Simulation summary

r²SCAN run on cubic PdRuLa2 [Fm-3m, No. 225], (110) face, 10.1 Å film finished: computed VBM–CBM gap = 0.00 eV
HSE run on rhombohedral BiSn4Te5 [R-3m, No. 166], point defect Bi_Te^{×} (site 3 of 3), 30-atom cell finished: density of electronic states g(E) within roughly 0.4 eV on either side of the Fermi level = 0.359 states/eV per atom
r2SCAN+rVV10 run on tetragonal Pd2Ti3 [P4/mmm, No. 123], (110) face, 4.0 Å film finished: density of electronic states g(E) within roughly 0.2 eV on either side of the Fermi level = 1.066 states/eV per atom, spin polarization around the Fermi energy = 32.41 %, maximum local spin moment = 1.042 Bohr magnetons
HSE run on monoclinic La2S3 [C2/m, No. 12] finished: length of lattice vector a = 7.375 angstrom, unit cell dimension b = 12.71 angstrom, length of lattice vector c = 7.156 angstrom, lattice parameter β (conventional cell) = 109.5 deg